KOsOCl$_{4}$ (C2/m)
functional: r²SCAN+rVV10 shifted to the HSE06 gap
refractive index at 589 nm: 3.40

SrAgW$_{2}$O$_{8}$ (P-1)
functional: r²SCAN shifted to the HSE06 gap
refractive index at 589 nm: 1.81